DFT results

B3LYP predicts that WSeTe [Pnma] (remark: doubtful: it includes the strain energy of another functional's geometry) has a total-energy difference E − E(ordered Pnnm) of -1.520 meV/atom.